Calculated properties

Q: What does r2SCAN on r2SCAN+rVV10 geometries give for a surface Zn atom (bonded to 2 S, and to 2 Cl of the adsorbate; 0.3 Å below the adsorbate-free surface's top heavy atom) beside reacted SiCl4 (split into Cl3Si (on S and Zn) and Cl (on Zn)) on bare zinc-blende ZnS(110) (surface concentration Γ = 0.82 nm⁻²) (remark: other products may be lower)?
A: The Bader effective charge of zinc in the ground state is 1.01 e and the QTAIM charge of Zn in the presence of the core hole, including the hole's charge is 1.50 e.

Task: estimate the RPBE on rescaled r2SCAN geometries result for one fluorine atom introduced into the amorphous Ti37Al27C36 structure (mean of per-cell values, equilibrium occupation probability of 0.5 for the minimum-energy site, ideal gaseous F2) (remark: not checked against measurements; a site's energy may be too low, if the glass itself settled; a cell of the glass isn't fully settled; a most stable site has a host atom moved to another place, and a lower one may have been missed; the glass itself settled at a site, which makes this unsure; a learned potential made the glass).
Answer: log₁₀(p/bar) of the gas at 25 °C -105.9, log₁₀(p/bar) of the gas at 100 °C -82.9 and log₁₀(p/bar) of the gas at 400 °C -42.3

Task: estimate the r²SCAN result for an O atom (bonded to 4 Zn; 2.78 Å from the defect) at an O vacancy with one H 3.9 Å away (charge -1; as H on metal; the missing O was bonded to 1 Ga and 3 Zn; the metals nearest to the vacant site are Zn at 1.5 Å, Zn at 1.6 Å, Zn at 1.8 Å, Zn at 2.0 Å and Zn at 3.3 Å) in amorphous Ga-Zn oxide (Ga:Zn = 1:2) (remark: not checked against measurements; a learned potential made the glass; metals trap two of the electrons, and in HSE06 such forms are almost never as stable as charge +1; without the cell's charged background, about 0.2 eV higher per unit of positive charge; with the core hole its sign may differ).
Answer: O 1s binding energy shift in the initial-state approximation, relative to the O mean in the pristine film -0.31 eV and change in the atom's initial-state O 1s binding energy on introducing the defect 0.13 eV

Task: estimate the r2SCAN + T-matrix result for a substitutional Sb impurity (Sb_C) in C (Fd-3m) (q = +1) (remark: not checked against measurements).
Answer: lowest resonance frequency in phonon scattering from the phase shifts, including broad resonances 6.7 THz

Q: What does rev-vdW-DF2 give for HCHO adsorbed on Mo(110) precovered with 2.3 (Cp) per nm² (1.75 nm² cell) (remark: this method missed its lab check on clean surfaces)?
A: The E_ad (negative = bound) is -2.35 eV.

Q: What does r2SCAN+rVV10 give for an initially bare α-MoO3(010) slab carrying 10.8 adsorbed HF per nm² (surface area of 1.29 nm² per cell) (remark: a rebuilt layer, which a real surface needn't reach; from a provisional projection; the slab may be too thin)?
A: The average Mo-O back-bond ICOHP before surface modification (bonds that stay intact, surface Mo that receives 1 added F) is -5.58 eV and the avg. ICOHP (Mo–O back bonds, intact), after modification, surface Mo bound to 1 added F is -6.74 eV.

Task: estimate the r2SCAN-D4//ωB97X-D3(BJ) result for the protolytic elimination of HCl from BCl(NH2)2 + NH3 to form B(NH2)3 in the gas phase.
Answer: heat of reaction ΔH at 298 K 18.9 kJ/mol

Task: estimate the rev-vdW-DF2 result for an ordered monolayer of the aminosilane C22H49NSi (O-H* + R-SiMe2(NMe2) → O-SiMe2R* + HNMe2, R = octadecyl) on hydroxylated α-Al2O3(1-102) with terminal and bridging OH densities of 4.1 and 4.1 nm⁻² respectively (remark: this kind of calculation missed its lab check).
Answer: packing density with the lower energy per molecule (2.05 vs. 2.74) 2.05 molecules/nm²